First-principles data

* LiInTe2 [R-3m]: r²SCAN-L (remark: doubtful: the gap is so narrow that the bands may be crossed or inverted) theoretical smallest direct gap 0.294 eV [experiment: LiInTe2 (chalcopyrite, I-42d): band gap 1.46 eV]
* Pd5SnP [P4/mmm, #123]: r2SCAN volume 15.6 Å³ per atom
* Tl2PdHgCl6 [C2/m, #12], +1.5% shear strain between [001] and [010]: r2SCAN static dielectric constant 11.2
* BeAg2SiTe4 [I-4, #82]: HSE06 theoretical smallest direct gap 1.834 eV
* In4BiSb3 [I4mm]: rVV10 (remark: without LO-TO splitting) highest zone-center phonon frequency 135 cm⁻¹
* Cu2HgTiSSe3 [Cm, #8], +4.5% shear strain between [001] and [010]: PBEsol theoretical band gap 0.16 eV
* PbCrF6 [R-3]: r2SCAN (remark: doubtful: the cell isn't fully relaxed) theoretical band gap 0.49 eV
* BSi2P [I-42d, #122], at 6 GPa: PET-MAD-S 1.6 (machine-learned potential) (remark: without LO-TO splitting) highest zone-center phonon frequency 790 cm⁻¹
* Ba2MgO2Cl2 [C2/m, #12]: HSE06 theoretical band gap 5.11 eV
* Na2CaHfTe4 [P2/m, #10]: PET-OMAD-S (machine-learned potential) (remark: without LO-TO splitting) highest zone-center phonon frequency 207 cm⁻¹
* Ir5Cd [P4/mmm, #123], on the lattice of Pt5Cd: r2SCAN (remark: without LO-TO splitting) highest zone-center phonon frequency 184 cm⁻¹
* MgCN2 [R-3m, #166], -0.5% uniaxial strain along [0001]: G0W0+BSE binding energy of the lowest direct exciton 1.371 eV, refractive index at 589 nm with excitons 1.823
* MoMnAl [I4mm, #107]: HISS density of states within about 0.2 eV of the Fermi level 0.284 states/eV per atom, mean Fermi velocity 4.092 10⁵ m/s, shear modulus (Hill average) 136.8 GPa, Young's modulus (Hill average) 337.9 GPa, elastic constant C11 400.5 GPa, elastic constant C12 106.2 GPa
* IrAgCu3 [Cm, #8]: r²SCAN+rVV10 density of states within about 0.2 eV of the Fermi level 0.503 states/eV per atom
* TiNbCu3Al [Amm2, #38], on the lattice of TiNbRu3Al: PBEsol density of states within about 0.2 eV of the Fermi level 0.934 states/eV per atom, Drude plasma energy (mean over directions) 2.602 eV, resistivity times mean free path, ρλ (mean over directions) 16.11 10⁻¹⁶ Ω m²
* MgCdZnS3 [Cm, #8]: SevenNet-l3i5 (machine-learned potential) volume 23.0 Å³ per atom
* TiRuAl4 [Amm2, #38]: LDA density of states within about 0.2 eV of the Fermi level 0.444 states/eV per atom
* YSc2InN4 [Pmmm, #47], +2.25% biaxial strain in the (010) plane, other dimensions held: r2SCAN mean distance to the nearest neighbour 2.347 Å, shortest distance from Y to its first shell of neighbours 2.350 Å, longest distance from Y to its first shell of neighbours 2.385 Å
* Ni3Ag [Pmm2, #25]: PBEsol net magnetic moment 0.38 μB per atom
* MgBeCd4Se2Te4 [C2, #5], +2% uniaxial strain along [010]: r2SCAN lattice constant a 6.201 Å, lattice constant b 18.95 Å, lattice constant c 6.208 Å, density 5.243 g/cm³, mean distance to the nearest neighbour 2.601 Å, shortest distance from Cd to its first shell of neighbours 2.685 Å
* MgCd5Te6 [C222, #21]: r2SCAN static dielectric constant 10.0
* Mg2Pb3S5 [R-3m, #166]: PBEsol volume 22.3 Å³ per atom
* CaTiO3 [R-3, #148]: r²SCAN+rVV10 formation energy -3.46 eV per atom [experiment: CaTiO3 (Pnma): formation enthalpy -1660.6 kJ/mol (298 K)]
* CuAlSnSe4 [I-4, #82], -1% biaxial strain in the (001) plane: r2SCAN (remark: without LO-TO splitting) highest zone-center phonon frequency 354 cm⁻¹